Within r²SCAN, MgNiAl<sub>3</sub> (space group P2<sub>1</sub>/m) is found to have a Fermi-level density of states of 0.34 per eV per atom.

TiRuP (space group P-62m) was studied in r²SCAN, where its principal EFG component V<sub>zz</sub> at the Ti site equals -2.17 ×10²¹ V/m², its EFG asymmetry parameter η at the Ti site equals 0.53, its magnitude of e²qQ/h at the Ti site equals 13.0 MHz, its Ti NQR frequency ν<sub>NQR</sub> (highest line) equals 2.70 MHz, its principal EFG component V<sub>zz</sub> at the Ru site equals -2.72 ×10²¹ V/m² and its EFG asymmetry parameter η at the Ru site equals 0.69.

InNbS<sub>2</sub> (space group P6<sub>3</sub>/mmc) was studied in r²SCAN, where its Fermi-level density of states equals 0.38 per eV per atom.

LaPt (space group Cmcm) was studied in r²SCAN, where its shortest La–Pt distance equals 3.05 angstrom.

KLaAu<sub>2</sub>Bi<sub>2</sub> (space group P-3m1) was studied in r²SCAN+rVV10, where its enthalpy of formation equals -0.69 eV/atom.

La<sub>2</sub>(HPO<sub>3</sub>)<sub>3</sub>·2H<sub>2</sub>O (space group P-1) was studied in r²SCAN, where its average Bader volume of La equals 17.9 Å³, its average Bader volume of H equals 5.8 Å³, its average Bader volume of P equals 3.7 Å³ and its average Bader volume of O equals 16.2 Å³.

Y<sub>2</sub>Au<sub>4</sub>ZnSi<sub>3</sub> (space group P-4m2) was studied in r²SCAN, where its imaginary dielectric function ε<sub>2</sub> (interband only) at 0.5 eV equals 74, its imaginary dielectric function ε<sub>2</sub> (interband only) at 0.75 eV equals 39, its imaginary dielectric function ε<sub>2</sub> (interband only) at 1 eV equals 22, its imaginary dielectric function ε<sub>2</sub> (interband only) at 1.25 eV equals 17, its imaginary dielectric function ε<sub>2</sub> (interband only) at 1.5 eV equals 13 and its imaginary dielectric function ε<sub>2</sub> (interband only) at 2 eV equals 13.

Sr<sub>2</sub>Zn<sub>3</sub>Ga (space group Fmmm) was studied in r²SCAN, where its R at λ = 450 nm equals 42 %, its R at λ = 550 nm equals 64 %, its R at λ = 633 nm equals 76 % and its R at λ = 650 nm equals 77 %.